We ran PBEsol with a finer k-mesh on r²SCAN+rVV10 geometries on a short-circuited Mo(110)/Hf$_{0.5}$Zr$_{0.5}$O$_{2}$(001)/Mo(110) capacitor with a polar Pca2_1 film (8 cation planes thick, ordered alloy, bcc Mo strained to fit the film, abrupt single-domain model, polarization counted from cubic fluorite, with 1/2 O removed and 1/2 N added for each outermost cation at its top interface, polarized away from the top interface) (remark: not checked against measurements; includes any change in the interface's reconstruction) and found that its energy change from the stoichiometric interface (relative to O2 and N2 at 0 K, uncorrected) is 2.05 eV per O replaced.
We ran transition-state theory on rev-vdW-DF2//r²SCAN+rVV10 on tetrakis(dimethylamido)zirconium adsorbed on a full inhibitor layer of acetic acid (bound by AcOH → C2H3O2* + ½ H2; 5.6 per nm²), less one molecule per cell, on TiN(100) (clean surface) (lateral cell area: 1.78 nm²) (remark: not checked against measurements; its electronic state is in doubt; with estimated vibrations) and found that its Arrhenius desorption activation energy of the intact molecule at 250 °C is 0.87 eV, its log10 of the first-order rate constant for molecular desorption in s⁻¹ at 150 °C is 8.6, its log10 of the first-order rate constant for molecular desorption in s⁻¹ at 250 °C is 10.6 and its log10 of the first-order rate constant for molecular desorption in s⁻¹ at 350 °C is 11.9.
We ran ωB97M-V//ωB97X-D3(BJ) on the gas-phase dissociation PH(iPr)⁻ → P(iPr) + H⁻ (remark: not checked against measurements) and found that its dissociation energy (T = 0 K) is 3.56 eV.
When gaseous NbF5(PH3) (name: pentafluoro(phosphine)niobium) is calculated with B2GP-PLYP-D3(BJ)//ωB97X-D3(BJ) (remark: not checked against measurements), the ionisation energy (vertical) is 11.75 eV, the vertical electron affinity is 0.71 eV, the adiabatic EA is 1.58 eV and the vertical detachment energy (VDE) of the anion is 2.20 eV.
When gaseous Si(SiMe3)F2⁻ (singlet, anion of: difluoro(trimethylsilyl)silicon) is calculated with ωB97X-D3(BJ), the Hirshfeld charge of the silicon centre is -0.13 e, the Hirshfeld charge on the trimethylsilyl ligand is -0.28 e and the Hirshfeld charge per F atom is -0.29 e.
When a Ga atom (with a share of the trapped electrons; neighbours O at 1.83, 1.91 and 1.93 Å; nearest metal In at 2.75 Å; 2.83 Å from the defect) at interstitial H (charge -1; as a hydroxyl; nearest metals In at 2.6 Å, Ga at 2.8 Å, Ga at 2.8 Å, In at 2.9 Å and Ga at 3.0 Å) in amorphous indium gallium oxide with an atomic In:Ga ratio of 3:1 is calculated with DFT (r2SCAN) (remark: not checked against measurements; a learned potential made the glass; it may ionize in a larger cell; metals trap two of the electrons, and in HSE06 such forms are almost never as stable as charge +1; without the cell's charged background, about 0.2 eV higher per unit of positive charge; with the core hole its sign may differ), the initial-state ΔBE(Ga 1s) vs. the Ga mean in the defect-free film is 0.20 eV and the initial-state Ga 1s core-level binding energy shift relative to the same atom in the defect-free structure is -0.14 eV.
We ran HSE06 (relaxed in HSE06) on one extra H2O molecule (intact or dissociated into two OH groups) in amorphous In-Ga-Zn-O (In:Ga:Zn = 2:3:1) (at a site beside a void where it rests at charge 0 as two hydroxyls, with O bonded to Ga at 2.03 Å, In at 2.29 Å, In at 2.57 Å, and O bonded to Zn at 2.08 Å, In at 2.16 Å, Ga at 2.28 Å, Fermi level at the conduction band minimum, against water vapour) (remark: a learned potential made the glass; not checked against measurements, and a related check on crystals missed; without dispersion; one site in one model) and found that its defect formation energy, q = 0 is -0.65 eV.
When RuCl₂(CO)₃(a) → RuCl(CO)₃(a) + Cl(a) on the (110) face of CsCl-prototype RuSi terminated by both Ru and Si is calculated with r²SCAN+rVV10//rev-vdW-DF2 (remark: this method puts whole depositions too far uphill), the reaction energy E$_{rxn}$, non-interacting separate adsorbates is -0.17 eV.